monoclinic HfO2 in P21/c, Al on Hf's site next to N on O's site, charge -1, spin 1/2, on the O site with 3 Hf at a mean 2.08 Å, about C1 symmetry, nucleus: O with 3 Hf at 2.03 to 2.14 Å, 2.95 Å from the atom with the most spin by DD-PBE0 on HSE06 geometries (remark: this charge is never the stable one) → ¹⁷O Fermi contact term -5.08 MHz, ¹⁷O axial hyperfine parameter b with A∥ = a + 2b -3.63 MHz, oxygen-17 quadrupole coupling constant (QCC) -0.63 MHz, Voronoi atomic spin population ρ 0.022 electrons
low quartz (silica), pair made of an oxygen self-interstitial and an oxygen self-interstitial ($\mathrm{O_{i}}$–$\mathrm{O_{i}}$), charge 0, spin 1, about C1 symmetry, nucleus: O with 2 Si at 1.61 to 1.62 Å, 2.41 Å from the atom with the most spin by DD-PBE0 on HSE06 geometries → ¹⁷O Fermi contact term -2.92 MHz, ¹⁷O axial hyperfine parameter b with A∥ = a + 2b -1.13 MHz, oxygen-17 quadrupole coupling constant (QCC) -6.13 MHz, Voronoi atomic spin population ρ 0.010 electrons